{"compound": "hydroxyl-covered monoclinic ZrO2(-111) with a bridging OH density of 4.5 × 10¹⁴ cm⁻²", "system": "Zr atom (in C7H12NOZr; bonded to O, N and 5 C, and to 2 O of the surface) of the adsorbed product of the step O-Zr(C5H5)(NMe2)2* + H2O → O-Zr(C5H5)(NMe2)(OH)* + HNMe2 (earlier: ZrCp(NMe2)3 binds at O-H and loses NMe2 as HNMe2), 0.75 nm⁻² coverage", "method": "PBEsol ΔSCF on r2SCAN+rVV10 geometries", "remark": "not checked against measurements; the product may have lower forms; less sure for a transition metal in a compound", "core-level Zr 3d5/2 binding-energy shift (relative to Zr bonded to 3 N and 5 C in gaseous ZrCp(NMe2)3) [eV]": 0.42}